Simulation summary

* the reaction CH2CH2I* → C2H4* + I* on Pt(111): r²SCAN+rVV10//rev-vdW-DF2 (remark: the same calculation in rev-vdW-DF2 missed its lab check) forward barrier Ea,fwd, referenced to the adsorbed reactant 0.06 eV